Calculated properties

1. wurtzite cadmium telluride: PBE (remark: doubtful) mean electronic dielectric constant ε_∞ 8.484, n_avg (long-wavelength limit, mean over directions) 2.913; vs measured: CdTe (F-43m): refractive index = 2.75 (below the absorption edge); CdTe (sphalerite, F-43m): electronic permittivity = 7.19
2. wurtzite beryllium telluride (P6₃mc), -2.25% biaxial strain in the (0001) plane: r2SCAN mean electronic dielectric constant ε_∞ 6.995; vs measured: unstrained BeTe (zinc blende, F-43m): electronic permittivity = 7 (298 K, infrared reflection)